[r2SCAN ΔSCF] Hf1 O4 Zr1 (Pc, no. 7), Y-N pair (Y_Zr–N_O), polar orthorhombic phase, Hf and Zr in alternate (001) planes, charge 0, on the O site with 2 Hf at 2.04 to 2.13 Å and 1 Zr at 2.17 Å, atom: Y with 7 O at 2.16 to 2.99 Å and 1 N at 2.41 Å, part of the defect (remark: such values missed their lab check, which had only other elements): Y 3d XPS chemical shift vs. Y on the Hf site (q = -1) = 0.17 eV, initial-state term of ΔE_B(Y 3d) (reference: Y on the Hf site, defect charge -1) = 0.24 eV, Y 3d XPS shift due to final-state effects (referenced to yttrium substituting for hafnium in the -1 charge state) = -0.07 eV
[r2SCAN ΔSCF] monoclinic ZrO₂, Y-Y pair (Y_Zr–Y_Zr), charge 0, atom: Y with 6 O at 2.16 to 2.31 Å, part of the defect (remark: such values missed their lab check, which had only other elements): Y 3d XPS chemical shift vs. Y on the Zr site (q = -1) = 0.45 eV, initial-state term of ΔE_B(Y 3d) (reference: Y on the Zr site, defect charge -1) = 0.47 eV, Y 3d XPS shift due to final-state effects (referenced to yttrium substituting for zirconium in the -1 charge state) = -0.02 eV